First-principles data

CsCrWCl₆ (space group Cm, no. 8) was studied in r2SCAN+U+rVV10, where its E(lowest non-FM order) − E(FM) equals -108 meV per magnetic atom.

EuCd₂ (space group Imma, no. 74) was studied in r²SCAN, where its maximum local magnetic moment equals 6.92 Bohr magnetons, its magnetization equals 0.00 T, its spin polarization ratio at the Fermi energy (absolute value) equals 0.0 % and its E(lowest non-FM order) − E(FM) equals -4 meV per magnetic atom.

Cu₃Mg₄HfO₁₂ (space group Im3̄, no. 204) was studied in GGA-PBEsol, where its maximum local magnetic moment equals 0.22 Bohr magnetons, its magnetization equals 0.18 T, its spin polarization ratio at the Fermi energy (absolute value) equals 100 % and its E(lowest non-FM order) − E(FM) equals 6 meV per magnetic atom.

As measured, TlSbSe2 (monoclinic, P21) has a band gap of 0.82 eV (single crystal). TlSbSe₂ (space group P2₁/m, no. 11) was studied in HSE06+D3, where its calculated lowest direct bandgap equals 1.12 eV and its density equals 7.61 g/cm3.

Within r²SCAN, BiRhSe (space group P2₁3, no. 198) is found to have a net spin moment of 0.0 μ_B/atom.

Ra2CoF6 (space group I4/mmm) was studied in r2SCAN+U, where its net spin moment equals 0.0 μ_B/atom.

Within HSE, SiO2 (space group Fd-3m) is found to have a net spin moment of 0.0 μ_B/atom.

KPtAs (space group P63/mmc) was studied in r²SCAN, where its net spin moment equals 0.0 μ_B/atom.

In experiments on KN3 (I4/mcm), the formation enthalpy is -1.4 kJ/mol, or -0.00363 eV/atom (298 K). KN₃ (space group P2/m, no. 10) was studied in r²SCAN, where its heat of formation equals -0.2 eV atom⁻¹.

Li₄OsO₅ (space group P1̄, no. 2) was studied in r²SCAN, where its V/N equals 9 Å3/atom.

Within r²SCAN, La2IrO6 (space group P2/c) is found to have a heat of formation of -2.4 eV atom⁻¹.

BaMnGa (space group P4/nmm, no. 129) was studied in r²SCAN, where its density equals 5.11 g/cm3, its energy relative to the most stable decomposition products equals 39 meV per atom, its cohesive energy (E_coh) equals 2.99 eV atom⁻¹ and its N(E_F) equals 0.38 per eV per atom.